DFT results

Within PBE, trigonal As₂SbTe₂S (space group P3̄m1) is found to have a density of states within about 0.2 eV of the Fermi level of 0.496 states/eV per atom.
Within rev-vdW-DF2, half-Heusler SnAuY (remark: doubtful: the gap is so narrow that the bands may be crossed or inverted) is found to have a theoretical smallest direct gap of 0.843 eV.
monoclinic LaBrCl₂ (space group Pm) was studied in PBEsol, where its theoretical band gap equals 3.70 eV.
ZrWO5 (space group I4mm) was studied in r2SCAN (remark: doubtful), where its hole mass (harmonic mean over directions) equals 1.609 m_e.
Ba2FeNbO6 (space group P4/mmm) (+3% uniaxial strain along [100]) was studied in PBEsol (remark: not the ground state), where its magnetic moment equals 0.39 μB per atom.
tetragonal CdBaPF (space group P4/nmm) (+4.5% biaxial strain in (001), no Poisson relaxation) was studied in LDA, where its mean distance to the nearest neighbour equals 2.675 Å, its shortest distance from Cd to its first shell of neighbours equals 2.714 Å and its longest distance from Cd to its first shell of neighbours equals 3.143 Å.
Within PBE, MnFePtPd (space group Pmmm) (remark: not the ground state) is found to have a density of states within about 0.2 eV of the Fermi level of 1.042 states/eV per atom, a spin polarisation near the Fermi level of -59.35 % and a largest spin moment on one atom of 3.685 μB.
Within r2SCAN, Zr2AlC MAX phase (space group P63/mmc) (+1% uniaxial strain along [0001]) is found to have a theoretical band gap of 0.00 eV.
Within PBE, rhombohedral ZnMgTe₂ (space group R3̄m) is found to have a volume of 25.5 Å³ per atom.
Within PBE, tetragonal MnTiSr₂O₆ (space group P4/mmm) (+1.6% equibiaxial strain in (001)) (remark: not the ground state) is found to have a volume of 12.0 Å³ per atom.
orthorhombic Al₄PAs₃ (space group Amm2) was studied in B3PW91, where its theoretical band gap equals 2.58 eV.
Within PBE, Fe2Si (space group P63/mmc) is found to have a magnetic moment of 1.22 μB per atom.
o-HfO₂ (space group Pca2₁) (+1.6% [100] uniaxial strain) was studied in PBEsol, where its longest distance from O to its first shell of neighbours equals 2.257 Å and its mean transverse strain equals -0.392 %.
Within r2SCAN+D3(BJ), InB5N6 (space group P-62m) (at 4 GPa) is found to have a change in volume of -8.006 %.
orthorhombic GeSc₂SeTe₃ (space group Imm2) (-1.6% [010] uniaxial strain) was studied in PBE (remark: doubtful: the gap is so narrow that the bands may be crossed or inverted), where its theoretical band gap equals 0.11 eV.
Within PBE+D3(BJ), hexagonal ReSeTe (space group P6̄m2) is found to have a formation energy of 0.07 eV per atom.
Within r2SCAN, rhombohedral NiPd (space group R3̄m) is found to have a density of states within about 0.2 eV of the Fermi level of 0.605 states/eV per atom, a mean Fermi velocity of 4.822 10⁵ m/s, a spin polarisation near the Fermi level of -52.33 % and a largest spin moment on one atom of 0.962 μB.
Within rSCAN, orthorhombic CoCdF₄ (space group Cmmm) (↑↓↑↓ spin stacking of (010) planes) is found to have a magnetic moment of 0.00 μB per atom.
tetragonal BiOBr (space group P4/nmm) (+1.5% uniaxial strain along [100]) was studied in optB88-vdW, where its theoretical band gap equals 2.08 eV. In the lab, unstrained BiOBr (matlockite, P4/nmm) shows a band gap of 2.7 eV (indirect, approximate value).
Within PBE, rhombohedral Ti₅C₂N₃ (space group R3̄m) is found to have a density of states within about 0.2 eV of the Fermi level of 0.337 states/eV per atom.
trigonal ZrHfS₄ (space group P3̄m1) (+4.5% equibiaxial strain in (0001)) was studied in PBE+D3(BJ), where its theoretical band gap equals 0.91 eV.
rhombohedral CdCl₂ (space group R3̄m) ([0001]–[11̄00] shear strain: +1.5%) was studied in MACE-MPA-0+D3(BJ) (machine-learned potential) (remark: without LO-TO splitting), where its highest zone-center phonon equals 229 cm⁻¹.
Within PET-OMat-S (machine-learned potential), rhombohedral VKSe₂ (space group R3m) is found to have an elastic constant C44 of 24.62 GPa, a Poisson's ratio (Hill average) of 0.344, a longitudinal speed of sound in a polycrystal of 3.804 km/s, a transverse speed of sound in a polycrystal of 1.854 km/s and an elastic Debye temperature of 214.7 K.
Within revTPSS, TaNbN2 (space group P3m1) (at 5 GPa) is found to have a density of states within about 0.4 eV of the Fermi level of 0.291 states/eV per atom.